First-principles data

Crystal & Symmetry & Case & Theory & Remark & Formation energy [eV] \\
\hline
MgInAl & I4mm, No. 107 & neutral antisite Mg on the Al sublattice (Mg$_{\mathrm{Al}}$), 27-atom cell, from the pure elements & PBEsol & - & -0.27 \\
Pb$_2$SnSeTe$_2$ & P1, No. 1 & neutral Te-site vacancy (V$_{\mathrm{Te}}$) (site 2 of 4), 24-atom cell, from the pure elements & HSE06 & doubtful: it includes the strain energy of another functional's geometry & 2.06 \\
Hf$_8$C$_3$N$_3$S$_2$ & P$\bar{3}$m1, No. 164 & neutral C-site vacancy (V$_{\mathrm{C}}$) (site 2 of 2), 48-atom cell, from the pure elements & r2SCAN+D3(BJ) & - & 2.47 \\
Sc$_2$CoGa & P4/mmm, No. 123 & neutral antisite Sc on the Co sublattice (Sc$_{\mathrm{Co}}$), 32-atom cell, from the pure elements & r2SCAN & - & 2.03 \\
iron platinum & Pmma, No. 51 & neutral Fe-site vacancy (V$_{\mathrm{Fe}}$), 32-atom cell, Fe-rich & r2SCAN & - & 1.39 \\
ScIrCoB$_2$ & I$\bar{4}$m2, No. 119 & neutral Ir-site vacancy (V$_{\mathrm{Ir}}$), 25-atom cell, from the pure elements & r2SCAN+rVV10 & doubtful: it includes the strain energy of another functional's geometry & 3.53 \\
Y$_3$In$_3$ZrTe$_8$ & R$\bar{3}$m, No. 166 & neutral antisite In on the Y sublattice (In$_{\mathrm{Y}}$), 30-atom cell, from the pure elements & r2SCAN & - & 3.57 \\
Cd2ZnSSe2 & Pm & neutral Zn interstitial, 48-atom cell, from the pure elements & BEEF-vdW & doubtful: it includes the strain energy of another functional's geometry & 2.19 \\
Rb2MgCl2Br2 & I4/mmm & neutral Mg vacancy, 35-atom cell, from the pure elements & r2SCAN & - & 7.70 \\
YSc$_7$N$_8$ & Fm$\bar{3}$m, No. 225 & neutral antisite Y on the Sc sublattice (Y$_{\mathrm{Sc}}$) (site 2 of 2), 32-atom cell, from the pure elements & r2SCAN+D3(BJ)-ATM & - & 1.33 \\
BaSn2Ge2 & I4/mmm & neutral Ba vacancy, 25-atom cell, from the pure elements & rev-vdW-DF2 & doubtful: it includes the strain energy of another functional's geometry & 2.66 \\
cesium tetrabromogallate & Pnma, No. 62 & neutral Ga-site vacancy (V$_{\mathrm{Ga}}$), 24-atom cell, from the pure elements & r2SCAN & doubtful: it includes the strain energy of another functional's geometry & 5.35 \\